Simulation summary

second transition state for Al–N bond cleavage by aqueous F⁻ in the AlN cluster model Al(OH)2(H2O)-NHAl(OH)2(H2O), 3 further explicit waters, etchant at 1 mol/L, a path on which the metal first binds the new group; at this point: Al-N breaks by ωB97M-V/SMD//B3LYP-D4 -> Al-N Wiberg bond order (bond to the leaving group) 0.13, IAO atomic charge at the Al centre 1.51 e, leaving N atom charge (IAO) -1.07 e
second transition state in the aqueous cleavage of the Al-N bond of [Al(OH)3-NH2]⁻ (a cluster model of AlN in an alkali) by HF with H3O⁺, 3 further explicit waters, etchant at 1 mol/L, its parts already together, a path on which the metal first binds the new group; at this point: Al-N breaks by ωB97M-V/SMD//B3LYP-D4 -> Al-N Wiberg bond order (bond to the leaving group) 0.10, IAO atomic charge at the Al centre 1.56 e, leaving N atom charge (IAO) -0.84 e
the first transition state in the aqueous cleavage of the Al-N bond of Al(OH)2(H2O)-NHAl(OH)2(H2O) (a cluster model of AlN) by Cl⁻, 3 further explicit waters, etchant at 1 mol/L, a path on which the metal first binds the new group; at this point: Al-Cl forms by ωB97M-V/SMD//B3LYP-D4 -> Al-N Wiberg bond order (bond to the leaving group) 0.45, IAO atomic charge at the Al centre 1.43 e, leaving N atom charge (IAO) -1.06 e, WBI of the forming Al–Cl bond 0.29